crystal, space group, functional, result
bismuth telluride (Bi2Te), #141, r²SCAN+rVV10, density of states at the Fermi level with spin-orbit coupling 0.27 per eV per atom
Ba12RhPt5 intermetallic, #12, r²SCAN+rVV10, distance between the nearest barium and rhodium atoms 3.04 Å; distance between the nearest barium and platinum atoms 3.10 Å